Relaxed structures from a DFT study of these cases:
- an O vacancy with added 2 H near the interface of Al2SiO5 on GaN(0001)
- an O vacancy near the interface of Al2SiO5 on GaN(0001)

They can include metastable forms and reference structures, such as a clean host or a free molecule. Learned potentials proposed many of the starting structures, and made any amorphous part.

A periodic cell (Al30Ga75H6N75O75Si15, charge +3, net moment 1 μB), relaxed in r2SCAN:
276
Lattice="11.4785 0 0 -0.4415 11.47 0 0.5053 -0.5656 23.5528" pbc="T T T"
N 3.59 0.92 0.037
N 0.991 10.131 0.044
N 0.476 1.661 0.076
N 2.708 3.957 0.087
N 8.079 5.546 0.085
N 10.279 7.842 0.058
N 7.237 8.605 0.057
N 9.38 10.867 0.087
Ga 8.455 0.711 0.509
Ga 5.388 1.492 0.489
Ga 3.641 7.523 0.549
Ga 7.572 3.733 0.571
Ga 4.521 4.507 0.571
Ga 1.426 5.288 0.632
Ga 9.879 6.003 0.615
Ga 6.7 6.821 0.631
Ga 5.851 9.832 0.576
Ga 2.811 10.554 0.603
Ga 2.252 2.19 0.697
Ga 10.698 2.997 0.673
Ga 0.583 8.325 0.653
Ga 8.941 9.075 0.731
Ga -0.331 11.375 0.725
N 8.472 0.677 2.495
N 5.403 1.438 2.482
N 7.602 3.731 2.54
N 3.624 7.548 2.549
N 5.852 9.872 2.547
N 2.3 2.183 2.629
N 10.694 2.97 2.619
N 4.52 4.486 2.557
N 1.432 5.283 2.592
N 9.831 6.029 2.583
N 6.73 6.799 2.597
N 0.566 8.322 2.595
N 2.76 10.609 2.57
N -0.343 11.369 2.648
N 8.953 9.09 2.656
Ga 6.718 0.18 3.175
Ga 3.655 0.916 3.197
Ga 8.913 2.453 3.183
Ga 5.836 3.215 3.17
Ga 2.76 3.988 3.193
Ga 11.148 4.758 3.222
Ga 8.053 5.516 3.188
Ga 4.953 6.273 3.172
Ga 1.888 7.051 3.231
Ga 10.282 7.804 3.233
Ga 7.161 8.583 3.209
Ga 4.083 9.329 3.176
Ga 1.006 10.104 3.235
Ga 9.352 10.891 3.231
Ga 0.535 1.689 3.255
N 5.84 3.21 5.147
N 6.726 0.171 5.152
N 3.645 0.919 5.173
N 0.542 1.682 5.214
N 8.926 2.442 5.156
N 2.753 3.978 5.17
N 11.149 4.745 5.185
N 8.058 5.508 5.166
N 4.956 6.271 5.151
N 1.878 7.049 5.193
N 10.281 7.813 5.197
N 7.164 8.578 5.18
N 4.078 9.336 5.156
N 0.993 10.109 5.196
N 9.366 10.885 5.191
Ga 11.579 -0.104 5.826
Ga 8.48 0.674 5.815
Ga 5.404 1.435 5.796
Ga 2.317 2.194 5.797
Ga 10.687 2.959 5.789
Ga 7.604 3.716 5.765
Ga 4.522 4.49 5.772
Ga 1.44 5.259 5.787
Ga 9.826 6.025 5.78
Ga 6.717 6.781 5.762
Ga 3.653 7.552 5.786
Ga 0.57 8.331 5.822
Ga 8.939 9.09 5.779
Ga 5.834 9.858 5.779
Ga 2.761 10.607 5.808
N 7.608 3.707 7.742
N 8.952 9.084 7.748
N 11.573 -0.115 7.812
N 8.482 0.666 7.801
N 5.401 1.433 7.778
N 2.305 2.186 7.782
N 10.685 2.957 7.766
N 4.519 4.485 7.757
N 1.442 5.263 7.761
N 9.838 6.026 7.76
N 6.715 6.769 7.75
N 3.658 7.544 7.761
N 0.591 8.345 7.802
N 5.83 9.85 7.755
N 2.755 10.601 7.792
Ga 11.163 4.733 8.338
Ga 8.058 5.49 8.294
Ga 10.295 7.828 8.341
Ga 7.176 8.575 8.305
Ga 6.711 0.149 8.4
Ga 3.638 0.909 8.397
Ga 0.525 1.679 8.379
Ga 8.926 2.455 8.403
Ga 5.846 3.221 8.378
Ga 2.755 3.977 8.363
Ga 4.948 6.258 8.376
Ga 1.904 7.042 8.38
Ga 4.075 9.32 8.403
Ga 9.357 10.854 8.425
Ga 1.004 10.131 8.468
N 2.732 3.981 10.348
N 11.168 4.739 10.34
N 8.083 5.502 10.28
N 10.35 7.814 10.315
N 7.183 8.559 10.251
N 6.684 0.13 10.404
N 3.625 0.909 10.376
N 0.493 1.682 10.358
N 8.929 2.463 10.406
N 5.835 3.23 10.359
N 4.962 6.239 10.426
N 1.937 7.034 10.359
N 4.071 9.291 10.378
N 9.313 10.837 10.425
N 0.999 10.168 10.531
Ga 9.845 6.037 10.714
Ga 6.765 6.79 10.724
Ga 5.379 1.444 10.941
Ga 2.27 2.182 10.869
Ga 1.446 5.275 10.934
Ga 0.629 8.324 10.945
Ga 5.846 9.78 10.934
Ga 11.486 -0.068 11.045
Ga 8.435 0.684 10.985
Ga 10.693 2.978 10.969
Ga 4.479 4.444 10.989
Ga 8.934 9.01 10.995
Ga 7.599 3.746 11.053
Ga 3.665 7.541 11.055
Ga 2.839 10.607 11.123
H 8.935 8.576 12.467
O 2.174 2.135 12.744
O 5.948 9.231 12.725
O 5.317 1.688 12.819
H 6.296 5.596 12.763
O 9.864 5.93 12.799
O 6.788 6.445 12.77
O 1.088 8.158 12.784
O 11.016 0.462 12.873
O 8.172 0.885 12.872
O 11.056 3.22 12.896
O 4.135 4.177 12.901
O 1.251 5.497 12.86
O 3.524 10.548 12.867
H 10.034 6.865 13.054
O 3.728 7.276 13.051
Al 0.568 1.81 13.517
Al 11.252 4.836 13.522
Al 3.778 2.299 13.596
Al 6.713 1.276 13.818
Al 2.128 6.752 13.817
Al 9.51 0.202 13.895
Al 8.191 5.935 13.912
Al 5.349 7.399 13.899
O 8.1 10.086 14.03
Si 0.631 8.933 14.16
O 10.594 9.314 14.245
Si 6.486 9.793 14.153
O 1.491 10.261 14.338
Si 2.993 10.875 14.349
Si 4.205 4.778 14.45
O 3.453 0.963 14.665
O 5.433 5.774 14.654
O 8.648 7.34 14.658
O 6.365 -0.256 14.802
O 8.637 4.588 14.868
O 6.995 2.477 14.972
O 5.987 8.554 15.049
Al 9.09 8.921 14.977
O 4.048 3.3 15.142
O 2.896 5.574 15.074
O 1.055 7.606 15.092
O 0.742 1.713 15.182
O 11.159 5.247 15.248
O 9.596 0.84 15.454
O 3.643 10.321 15.806
Si 9.721 4.763 16.019
Si 6.633 2.497 16.517
Al 11.535 6.748 16.502
O 8.906 9.634 16.476
Al 5.629 -0.337 16.626
Al 1.055 0.805 16.561
O 5.287 1.519 16.729
Al 3.573 2.423 16.765
O 10.09 3.352 16.75
O 0.781 10.547 16.769
O 1.789 3.526 16.911
Al 9.469 1.463 17.038
Al 2.784 5.069 17.027
O 9.708 6.091 16.978
O 6.542 3.946 17.147
O 2.674 0.971 17.294
O 7.71 1.632 17.435
O 1.459 6.21 17.424
O 11.114 8.18 17.383
Al 2.675 10.644 17.375
Al 0.238 3.246 17.636
O 6.55 10.233 17.627
O 3.886 6.599 17.666
O 6.736 6.745 17.707
O 11.321 1.41 17.837
O 3.995 3.878 17.775
Si 0.378 9.454 17.927
Si 8.179 9.847 17.85
O 2.015 9.074 18.163
O 4.228 10.837 18.179
Al 8.421 6.747 18.266
O 9.29 -0.127 18.362
Si 5.343 6.905 18.481
Al 2.431 7.353 18.466
Al 5.569 4.098 18.599
O 8.4 8.506 18.729
O 11.297 4.139 19.049
O 11.233 10.273 19.129
O 9.184 2.548 19.248
O 5.001 8.34 19.154
Al 5.454 10.089 19.19
Al 10.756 0.235 19.274
Al 7.569 1.712 19.348
O 8.818 5.311 19.276
O 5.379 5.607 19.532
O 6.234 2.819 19.596
Si 9.763 4.072 19.606
O 7.048 0.072 19.938
O 2.067 6.957 20.053
O 10.692 0.934 20.928
O 5.337 10.008 21.063
O 10.142 3.758 21.224
O 1.731 -0.382 21.293
O 7.722 1.992 21.282
O 1.433 2.569 21.309
O 2.331 4.731 21.317
O 9.376 7.323 21.276
O 6.347 7.515 21.337
O 8.032 9.857 21.32
O 4.636 2.64 21.386
O 0.228 8.641 21.437
O 2.924 9.033 21.369
Si 6.27 2.943 21.489
O 6.716 4.489 21.476
Al 5.68 5.883 21.499
O 0.248 6.005 21.456
Si 2.438 6.357 21.5
O 4.063 6.691 21.498
Si 6.739 10.791 21.466
Al 9.462 2.129 21.619
Al 0.469 4.228 21.595
Al 4.603 8.449 21.587
Al 7.923 8.146 21.715
Al 0.853 0.995 21.774
Al 3.07 3.209 21.787
Si 10.861 7.309 21.846
Si 1.512 9.585 21.818
H 4.04 0.349 22.568
H 8.535 4.992 22.616
H 9.894 10.221 22.62
N 7.176 -0.346 23.244
N 6.336 2.683 23.398
N 2.318 6.517 23.373
N 9.469 1.928 23.479
N 11.691 4.16 23.524
N 5.482 5.712 23.529
N 4.629 8.736 23.522

A periodic cell (Al30Ga75H6N75O75Si15, charge +4), relaxed in r2SCAN:
276
Lattice="11.4785 0 0 -0.4415 11.47 0 0.5053 -0.5656 23.5528" pbc="T T T"
N 3.591 0.927 0.045
N 0.989 10.136 0.036
N 0.467 1.666 0.072
N 2.717 3.956 0.086
N 8.075 5.551 0.093
N 10.279 7.845 0.058
N 7.236 8.6 0.055
N 9.377 10.872 0.08
Ga 8.46 0.723 0.5
Ga 5.382 1.463 0.545
Ga 7.614 3.745 0.627
Ga 1.426 5.29 0.642
Ga 9.88 6.013 0.63
Ga 6.698 6.826 0.649
Ga 3.633 7.534 0.555
Ga 5.851 9.827 0.581
Ga 2.804 10.557 0.608
Ga 2.241 2.192 0.703
Ga 10.68 2.996 0.659
Ga 4.481 4.55 0.665
Ga 0.584 8.329 0.66
Ga 8.94 9.081 0.731
Ga -0.334 11.377 0.723
N 8.476 0.686 2.489
N 5.404 1.439 2.509
N 3.624 7.553 2.55
N 5.854 9.874 2.544
N 2.298 2.188 2.629
N 10.689 2.972 2.608
N 7.609 3.738 2.568
N 4.512 4.497 2.606
N 1.434 5.284 2.596
N 9.83 6.035 2.589
N 6.729 6.801 2.606
N 0.567 8.325 2.596
N 8.953 9.092 2.649
N 2.759 10.611 2.569
N -0.341 11.37 2.643
Ga 6.727 0.177 3.182
Ga 3.644 0.915 3.205
Ga 8.92 2.453 3.2
Ga 5.84 3.221 3.192
Ga 2.747 3.988 3.22
Ga 11.148 4.76 3.221
Ga 8.057 5.527 3.212
Ga 4.953 6.292 3.199
Ga 1.889 7.056 3.238
Ga 10.283 7.812 3.24
Ga 7.166 8.588 3.215
Ga 4.084 9.335 3.182
Ga 1.006 10.106 3.24
Ga 9.357 10.89 3.226
Ga 0.532 1.69 3.252
N 6.733 0.17 5.151
N 3.642 0.918 5.169
N 0.546 1.68 5.208
N 8.932 2.45 5.168
N 5.847 3.22 5.162
N 2.752 3.978 5.183
N 11.153 4.75 5.179
N 8.06 5.512 5.183
N 4.959 6.281 5.162
N 1.881 7.052 5.195
N 10.282 7.817 5.197
N 7.171 8.581 5.178
N 4.083 9.339 5.157
N 0.996 10.107 5.197
N 9.374 10.877 5.181
Ga 11.582 -0.107 5.828
Ga 8.496 0.667 5.796
Ga 5.4 1.435 5.776
Ga 2.319 2.191 5.804
Ga 10.703 2.966 5.783
Ga 7.611 3.723 5.782
Ga 4.519 4.502 5.774
Ga 1.44 5.265 5.796
Ga 9.835 6.031 5.785
Ga 6.718 6.793 5.771
Ga 3.653 7.558 5.796
Ga 0.57 8.331 5.83
Ga 8.941 9.087 5.796
Ga 5.841 9.854 5.785
Ga 2.763 10.605 5.811
N 5.392 1.438 7.744
N 6.715 6.781 7.743
N 11.576 -0.121 7.812
N 8.513 0.658 7.766
N 2.317 2.181 7.785
N 10.712 2.962 7.752
N 7.616 3.714 7.795
N 4.515 4.499 7.754
N 1.446 5.266 7.762
N 9.846 6.03 7.754
N 3.667 7.544 7.763
N 0.591 8.339 7.806
N 8.951 9.072 7.767
N 5.843 9.854 7.756
N 2.759 10.596 7.791
Ga 6.73 0.177 8.337
Ga 8.973 2.425 8.345
Ga 5.809 3.215 8.332
Ga 11.166 4.743 8.348
Ga 8.069 5.543 8.287
Ga 7.174 8.567 8.344
Ga 3.645 0.898 8.398
Ga 0.538 1.671 8.374
Ga 2.754 3.98 8.364
Ga 4.963 6.267 8.396
Ga 1.913 7.044 8.384
Ga 10.3 7.819 8.373
Ga 4.083 9.318 8.401
Ga 9.365 10.838 8.436
Ga 1.008 10.121 8.468
N 6.722 0.209 10.279
N 0.506 1.669 10.344
N 2.747 3.971 10.344
N 11.178 4.738 10.322
N 8.081 5.527 10.29
N 10.349 7.798 10.34
N 7.164 8.537 10.294
N 3.648 0.895 10.384
N 8.969 2.449 10.389
N 5.824 3.233 10.364
N 4.972 6.231 10.415
N 1.953 7.034 10.358
N 4.092 9.288 10.377
N 9.314 10.823 10.446
N 1.006 10.152 10.517
Ga 7.618 3.734 10.565
Ga 9.86 6.026 10.836
Ga 5.871 9.861 10.835
Ga 5.405 1.423 10.936
Ga 2.284 2.171 10.853
Ga 1.454 5.27 10.914
Ga 6.748 6.774 10.896
Ga 11.504 -0.083 11.034
Ga 8.436 0.671 10.994
Ga 10.734 2.983 10.968
Ga 4.48 4.469 11.011
Ga 0.633 8.309 10.953
Ga 8.926 8.985 11.027
Ga 3.688 7.529 11.052
Ga 2.84 10.58 11.121
H 8.891 8.486 12.484
O 6.067 10.261 12.583
O 2.197 2.082 12.725
O 9.749 5.664 12.706
O 5.373 1.676 12.831
O 1.227 5.497 12.829
O 6.836 6.522 12.801
O 1.186 8.182 12.779
O 11.085 0.427 12.866
O 8.267 0.984 12.889
O 11.089 3.183 12.883
O 4.119 4.125 12.89
O 3.426 10.407 12.877
O 3.803 7.126 13.045
Al 11.177 4.859 13.418
Al 0.599 1.799 13.51
Al 3.786 2.213 13.566
Al 8.346 6.145 13.678
Al 6.763 1.219 13.817
Al 2.129 6.738 13.768
Al 9.578 0.158 13.851
Al 5.462 7.068 13.87
Si 6.523 9.915 14.042
O 8.163 10.072 14.022
Si 0.628 8.9 14.149
O 10.596 9.301 14.209
Si 4.131 4.696 14.43
Si 2.978 10.789 14.362
O 1.47 10.213 14.456
O 3.484 0.88 14.634
O 5.961 8.544 14.625
H 7.934 3.743 14.822
O 5.415 5.574 14.824
O 6.48 -0.221 14.95
O 8.473 4.632 14.872
O 8.729 7.256 14.857
O 7.067 2.538 14.968
Al 9.11 8.888 14.971
O 3.973 3.219 15.108
O 2.845 5.526 15.051
O 1.022 7.552 15.06
O 0.775 1.733 15.182
O 11.05 5.242 15.178
O 9.643 0.819 15.405
O 3.662 10.279 15.831
Si 9.693 4.777 16.012
H 6.301 4.713 16.275
Al 11.489 6.765 16.449
Si 6.631 2.434 16.537
O 8.875 9.636 16.457
Al 5.619 -0.366 16.625
Al 1.05 0.816 16.559
O 5.29 1.522 16.662
Al 3.514 2.439 16.735
O 10.018 3.343 16.701
O 0.759 10.576 16.823
O 1.748 3.53 16.936
Al 9.491 1.349 16.998
O 6.519 4.052 16.974
Al 2.717 5.099 16.956
O 9.675 6.054 17.01
O 2.674 0.98 17.285
O 11.081 8.193 17.342
O 7.779 1.701 17.411
O 1.401 6.216 17.395
Al 2.663 10.64 17.386
Al 11.651 3.251 17.607
O 3.995 3.954 17.63
O 3.842 6.639 17.637
O 6.533 10.232 17.64
O 6.675 6.697 17.668
O 11.278 1.416 17.827
Si 8.159 9.833 17.833
Si 0.344 9.451 17.934
O 1.982 9.071 18.169
O 4.218 10.865 18.19
O 9.286 -0.135 18.324
Al 8.373 6.742 18.256
Al 2.375 7.349 18.446
Si 5.289 6.932 18.465
Al 5.459 4.153 18.59
O 8.354 8.486 18.71
O 11.208 4.155 19
O 6.098 2.701 19.108
O 5.007 8.364 19.142
O 11.175 10.233 19.149
Al 5.444 10.111 19.2
Al 10.729 0.212 19.288
O 8.725 5.306 19.282
Al 7.472 1.75 19.387
O 9.106 2.558 19.432
O 5.314 5.635 19.52
Si 9.716 4.108 19.639
O 7.088 0.075 19.959
O 2.074 6.946 20.038
O 10.668 0.951 20.919
O 5.335 10.014 21.062
O 10.148 3.823 21.246
O 1.701 -0.375 21.281
O 7.569 2.063 21.298
O 1.443 2.571 21.311
O 2.357 4.721 21.316
O 9.387 7.293 21.274
O 6.344 7.502 21.331
O 8.029 9.833 21.328
O 4.693 2.619 21.377
O 6.625 4.455 21.423
O 0.226 8.642 21.432
O 2.916 9.056 21.351
Al 9.399 2.177 21.532
Al 5.642 5.894 21.523
O 0.31 6.021 21.478
Si 2.407 6.353 21.5
O 4.04 6.709 21.51
Si 6.743 10.775 21.478
Al 0.483 4.228 21.628
Al 4.584 8.461 21.593
Al 7.926 8.12 21.716
Al 0.83 1.004 21.772
Si 6.239 2.957 21.807
Al 3.096 3.197 21.787
Si 1.503 9.596 21.812
Si 10.873 7.31 21.853
H 4.058 0.35 22.576
H 8.555 4.996 22.625
H 9.893 10.224 22.614
N 7.175 -0.335 23.245
N 9.442 1.943 23.424
N 2.316 6.516 23.383
N 6.323 2.708 23.545
N 11.691 4.165 23.537
N 5.478 5.713 23.539
N 4.626 8.745 23.52

A periodic cell (Al30Ga75H6N75O75Si15, charge +3, net moment 1 μB), relaxed in r2SCAN:
276
Lattice="11.4785 0 0 -0.4415 11.47 0 0.5053 -0.5656 23.5528" pbc="T T T"
N 3.597 0.932 0.037
N 7.246 8.609 0.048
N 0.996 10.142 0.041
N 0.472 1.673 0.064
N 2.741 3.954 0.057
N 8.087 5.56 0.085
N 10.289 7.851 0.062
N 9.385 10.88 0.076
Ga 8.467 0.732 0.495
Ga 5.387 1.465 0.547
Ga 7.628 3.755 0.625
Ga 1.443 5.289 0.639
Ga 9.893 6.019 0.635
Ga 3.642 7.54 0.561
Ga 5.858 9.829 0.587
Ga 2.811 10.561 0.617
Ga 2.247 2.199 0.699
Ga 10.684 3.001 0.652
Ga 4.486 4.562 0.674
Ga 6.711 6.836 0.651
Ga 0.594 8.333 0.669
Ga 8.947 9.088 0.735
Ga -0.328 11.385 0.728
N 8.48 0.695 2.479
N 5.409 1.447 2.503
N 3.633 7.56 2.55
N 5.86 9.882 2.545
N 2.303 2.198 2.623
N 10.693 2.98 2.596
N 7.614 3.745 2.557
N 4.518 4.506 2.603
N 1.445 5.287 2.588
N 9.839 6.041 2.585
N 6.736 6.809 2.601
N 0.575 8.331 2.6
N 8.959 9.1 2.65
N 2.766 10.619 2.571
N -0.336 11.38 2.644
Ga 6.733 0.186 3.191
Ga 3.65 0.925 3.216
Ga 8.926 2.461 3.204
Ga 5.847 3.229 3.199
Ga 2.755 3.994 3.234
Ga 11.154 4.765 3.228
Ga 8.064 5.535 3.216
Ga 4.962 6.3 3.213
Ga 1.896 7.06 3.246
Ga 7.172 8.595 3.227
Ga 4.09 9.342 3.195
Ga 9.36 10.9 3.235
Ga 0.535 1.701 3.26
Ga 10.289 7.818 3.25
Ga 1.01 10.114 3.251
N 6.736 0.181 5.152
N 3.647 0.93 5.173
N 0.547 1.694 5.209
N 8.935 2.459 5.156
N 5.85 3.228 5.152
N 2.759 3.987 5.188
N 11.156 4.757 5.179
N 8.064 5.52 5.17
N 4.965 6.287 5.166
N 1.886 7.059 5.196
N 10.285 7.824 5.2
N 7.173 8.588 5.182
N 4.087 9.347 5.162
N 1 10.117 5.201
N 9.374 10.89 5.185
Ga 11.583 -0.095 5.839
Ga 8.497 0.688 5.818
Ga 5.408 1.452 5.799
Ga 2.321 2.201 5.819
Ga 10.696 2.975 5.806
Ga 7.615 3.733 5.795
Ga 4.53 4.505 5.8
Ga 1.442 5.271 5.811
Ga 9.831 6.035 5.804
Ga 6.729 6.793 5.793
Ga 3.659 7.563 5.811
Ga 0.573 8.337 5.841
Ga 8.944 9.098 5.808
Ga 5.847 9.865 5.801
Ga 2.768 10.616 5.825
N 11.577 -0.108 7.813
N 8.509 0.686 7.777
N 5.401 1.458 7.756
N 2.315 2.192 7.79
N 10.696 2.973 7.765
N 7.617 3.724 7.755
N 4.529 4.501 7.767
N 1.447 5.274 7.769
N 9.837 6.034 7.759
N 6.725 6.779 7.751
N 3.669 7.552 7.77
N 0.592 8.347 7.809
N 8.954 9.086 7.768
N 5.847 9.863 7.765
N 2.762 10.611 7.798
Ga 6.732 0.191 8.361
Ga 3.655 0.918 8.411
Ga 0.528 1.69 8.385
Ga 8.938 2.47 8.42
Ga 5.855 3.236 8.401
Ga 2.764 3.99 8.377
Ga 11.16 4.753 8.366
Ga 8.061 5.51 8.355
Ga 4.973 6.273 8.413
Ga 1.914 7.052 8.398
Ga 10.295 7.82 8.383
Ga 7.18 8.565 8.356
Ga 4.085 9.327 8.412
Ga 9.357 10.861 8.44
Ga 1.006 10.132 8.475
N 6.717 0.212 10.306
N 0.506 1.685 10.35
N 11.174 4.751 10.333
N 8.077 5.517 10.303
N 10.348 7.807 10.339
N 7.169 8.544 10.297
N 3.651 0.911 10.393
N 8.948 2.475 10.406
N 5.84 3.242 10.373
N 2.744 3.985 10.352
N 4.974 6.243 10.425
N 1.95 7.044 10.37
N 4.087 9.298 10.384
N 9.31 10.845 10.435
N 1.004 10.161 10.517
Ga 5.876 9.861 10.839
Ga 2.282 2.185 10.859
Ga 1.447 5.277 10.927
Ga 9.836 6.032 10.854
Ga 6.768 6.768 10.914
Ga 11.498 -0.069 11.023
Ga 8.438 0.709 10.999
Ga 5.412 1.456 10.95
Ga 10.707 2.993 10.971
Ga 4.498 4.463 11.002
Ga 0.624 8.317 10.959
Ga 8.93 9.006 11.02
Ga 7.612 3.764 11.091
Ga 3.692 7.534 11.059
Ga 2.838 10.599 11.117
H 8.946 8.593 12.492
O 6.022 10.162 12.604
O 2.19 2.07 12.733
O 9.776 5.714 12.726
O 1.228 5.504 12.842
O 6.836 6.577 12.817
O 1.162 8.195 12.794
O 11.075 0.418 12.86
O 8.242 0.944 12.928
O 5.366 1.666 12.874
O 11.096 3.191 12.887
O 4.101 4.124 12.887
O 3.402 10.475 12.884
O 3.793 7.144 13.061
Al 11.169 4.869 13.428
Al 0.581 1.798 13.505
Al 3.776 2.219 13.573
Al 8.313 6.022 13.718
Al 9.575 0.104 13.843
Al 2.118 6.752 13.773
Al 6.753 1.222 13.865
Al 5.468 7.088 13.878
Si 6.495 9.889 14.066
O 8.13 10.046 14.053
Si 0.604 8.907 14.166
O 10.575 9.319 14.255
Si 4.13 4.704 14.417
Si 2.95 10.818 14.371
O 1.449 10.227 14.458
O 3.446 0.909 14.683
O 5.922 8.545 14.706
O 5.412 5.579 14.817
O 8.689 7.231 14.828
H 7.615 3.272 14.919
O 8.471 4.593 14.87
O 6.46 -0.231 14.96
Al 9.078 8.847 14.972
O 7.019 2.484 15.145
O 3.975 3.233 15.111
O 2.844 5.529 15.053
O 1.005 7.559 15.078
O 0.758 1.709 15.181
O 11.071 5.218 15.202
O 9.674 0.759 15.397
O 3.639 10.282 15.831
Si 9.649 4.755 15.963
H 6.318 4.722 16.167
Al 1.022 0.766 16.541
Al 11.467 6.724 16.453
O 8.873 9.573 16.48
Al 5.607 -0.383 16.618
O 5.252 1.482 16.665
Al 3.474 2.393 16.687
O 10.007 3.318 16.693
O 0.73 10.53 16.819
Si 6.555 2.449 16.869
O 1.739 3.501 16.887
O 6.481 4.139 16.946
Al 2.699 5.064 16.92
Al 9.523 1.36 16.953
O 9.671 6.025 17.002
O 2.635 0.948 17.297
O 7.834 1.615 17.434
O 1.405 6.186 17.388
O 11.087 8.135 17.406
Al 2.65 10.621 17.387
Al 11.641 3.238 17.557
O 3.952 3.909 17.645
O 3.856 6.628 17.635
O 6.679 6.721 17.686
O 6.532 10.213 17.661
O 11.27 1.395 17.816
Si 0.344 9.415 17.949
Si 8.164 9.807 17.853
Al 8.392 6.734 18.233
O 1.99 9.05 18.164
O 4.209 10.845 18.193
O 9.298 -0.181 18.355
Al 2.373 7.321 18.426
Al 5.422 4.207 18.538
Si 5.289 6.944 18.467
O 6.189 2.675 18.735
O 8.357 8.465 18.745
O 11.23 4.143 18.966
O 4.991 8.358 19.17
Al 5.438 10.099 19.197
O 11.21 10.221 19.169
Al 10.746 0.192 19.279
O 8.74 5.305 19.283
Al 7.527 1.72 19.366
O 9.127 2.566 19.45
O 5.311 5.635 19.523
Si 9.749 4.119 19.621
O 7.071 0.092 19.971
O 2.084 6.948 20.029
O 10.685 0.955 20.907
O 5.333 10.018 21.062
O 7.55 2.108 21.241
O 10.182 3.837 21.231
O 1.725 -0.368 21.288
O 1.47 2.572 21.301
O 4.737 2.684 21.264
O 2.366 4.729 21.309
O 9.399 7.292 21.282
O 6.35 7.509 21.332
O 8.027 9.84 21.32
O 6.646 4.477 21.395
O 0.23 8.652 21.439
O 2.918 9.049 21.357
Al 9.415 2.195 21.5
Al 5.648 5.907 21.53
O 0.332 6.034 21.482
Si 2.408 6.364 21.495
O 4.045 6.711 21.509
Si 6.739 10.774 21.48
Al 0.505 4.235 21.628
Al 4.587 8.462 21.587
Al 7.937 8.125 21.705
Al 0.843 1.01 21.764
Si 6.255 2.992 21.821
Al 3.121 3.208 21.757
Si 1.511 9.601 21.819
Si 10.884 7.318 21.86
H 4.058 0.337 22.569
H 8.575 5.012 22.617
H 9.905 10.23 22.61
N 7.18 -0.323 23.238
N 9.441 1.952 23.395
N 2.326 6.52 23.383
N 6.325 2.717 23.536
N 11.705 4.168 23.531
N 5.491 5.718 23.532
N 4.634 8.75 23.517
